PET-OMat-S+D3(BJ) (machine-learned potential) run on ordered Zr0.5Hf0.5O2 (P2/c), (001) surface, 5.3 Å slab finished: surface energy γ = 1.4 J/m2
PBEsol run on rock-salt YAs (Fm-3m), (001) surface, 11.5 Å film finished: surface energy γ = 0.8 J/m2
MACE-MPA-0 (machine-learned potential) run on rocksalt tantalum(IV) carbide, (110) surface, 14.3 Å slab finished: surface energy γ = 2.6 J/m2 [observed: TaC (phase not stated): mean surface energy = 1.29 J/m² (1373 K)]
PBEsol+D3(BJ) run on ordered InP0.6As0.4 (R3m), (11-20) surface, 6.3 Å slab (remark: doubtful: it includes the strain energy of another functional's geometry) finished: surface energy γ = 0.9 J/m2
SCAN run on D022-TiGa3 (I4/mmm), (100) surface, 9.5 Å film (remark: doubtful: it includes the strain energy of another functional's geometry) finished: surface energy γ = 1.7 J/m2
PBE+D3 run on Na2BrCl (P4/mmm), (110) surface, 8.7 Å film (remark: doubtful: it includes the strain energy of another functional's geometry) finished: surface energy γ = 0.3 J/m2
r2SCAN run on PbZnSSe (P6_3mc), (10-10) surface, 3.4 Å slab finished: surface energy γ = 0.3 J/m2
PET-OMat-S (machine-learned potential) run on TaWN2 (Imm2), (100) surface, 5.8 Å slab finished: surface energy γ = 2.1 J/m2
revPBE run on Ru (elemental ruthenium) (Fm-3m), (111) surface, 13.0 Å slab (remark: doubtful: it includes the strain energy of another functional's geometry) finished: surface energy γ = 2.2 J/m2
PBE run on Pb3SeTe2 (P-3m1), (10-10) surface, 7.9 Å slab finished: surface energy γ = 0.3 J/m2
RPBE+D3 run on CuSi2P3 (P3m1), (11-20) surface, 7.5 Å film (remark: doubtful: it includes the strain energy of another functional's geometry) finished: surface energy γ = 0.8 J/m2
PBE run on FeAsS (P21/c), (001) surface, 5.3 Å film (remark: doubtful: it includes the strain energy of another functional's geometry) finished: surface energy γ = 1.2 J/m2
PBEsol run on Zr2CN (R-3m), (11-20) surface, 4.9 Å film finished: surface energy γ = 3.4 J/m2
PET-MAD-S 1.6 (machine-learned potential) run on AuAlGa (F-43m), (110) surface, 8.5 Å slab finished: surface energy γ = 1.1 J/m2
PBE run on ordered MgSn0.5Si0.5N2 (I-4), (100) surface, 7.1 Å slab (remark: doubtful: it includes the strain energy of another functional's geometry) finished: surface energy γ = 2.8 J/m2
PET-OMat-S (machine-learned potential) run on YAg2 (I4/mmm), (100) surface, 7.3 Å slab finished: surface energy γ = 1.2 J/m2